According to PBEsol+DMFT, the (10-10) facet of FeAl6Ge2 [P-62m] (slab thickness = 5.8 Å) has a largest screened d-shell local moment in the paramagnetic phase of 0.322 μ_B, a largest equal-time local magnetic moment of any d shell of 1.669 μ_B and a mass enhancement factor of 1.211.